[rev-vdW-DF2] bare (110) surface of RuAl, ordered monolayer of the phosphonic acid C12H24F3O3P (R-PO(OH)2 → RPO3H* + ½ H2, R = 12,12,12-trifluorododecyl) (remark: this kind of calculation missed its lab check; r2SCAN+rVV10's magnetism here may be an artefact): packing density with the lowest energy per molecule (out of 3.19 and 3.99) = 3.19 molecules/nm²
[rev-vdW-DF2] bare ZrN(100), ordered monolayer of the amine C12H27N (R-NH2 → RNH2*, R = dodecyl) (remark: this kind of calculation missed its lab check): packing density with the lowest energy per molecule (out of 3.18, 3.82 and 4.77) = 3.18 molecules/nm²
[r2SCAN+rVV10 on rev-vdW-DF2 geometries] pristine Ru(0001), ordered monolayer of the carboxylic acid C12H25NO2 (R-COOH → RCOO* + ½ H2, R = 11-aminoundecyl) (remark: this kind of calculation missed its lab check): packing density with the lowest energy per molecule (out of 3.97, 4.54 and 5.29) = 4.54 molecules/nm²
[r2SCAN+rVV10 on rev-vdW-DF2 geometries] uncovered β-Ga₂O₃ (010) surface, ordered monolayer of the alcohol C10H5F17O (R-OH → RO* + H*, R = 1H,1H,2H,2H-perfluorodecyl, H* on a surface anion) (remark: this kind of calculation missed its lab check; at one density or more, includes a rearrangement of the surface): packing density with the lowest energy per molecule (out of 1.46 and 2.91) = 1.46 molecules/nm²